Computed values

Within AM05, Y3MgC (Pm-3m, #221) (under uniaxial strain of +1% in the [110] direction) is found to have a density of states within about 0.2 eV of the Fermi level of 1.382 states/eV per atom, an energy relative to the unstrained cell of 0.590 meV/atom and a uniaxial stress, positive in tension of 0.895 GPa.